First-principles data

## Sn_Ga-H complex near the a-Al2O3/a-InGa3Zn2O8 interface, 0.7 Å into the amorphous InGa3Zn2O8 from interface 1
TASK results
remark: one site in one model; shallow levels aren't counted
stable charge with the Fermi level at the VBM of amorphous InGa3Zn2O8: 2 e
stable charge with the Fermi level at the CBM of amorphous InGa3Zn2O8: 0.00 e

## near-interfacial V_O defect containing 2 added H atoms, a-HfO2 on a-InGa3Zn2O8, 1.0 Å into the amorphous HfO2 from interface 1
HISS results
remark: one site in one model; shallow levels aren't counted; the passivant doesn't stay bonded at the defect; includes a wider rearrangement of the stack
stable charge with the Fermi level at the VBM of amorphous InGa3Zn2O8: 4 e
stable charge with the Fermi level at the CBM of amorphous InGa3Zn2O8: 2 e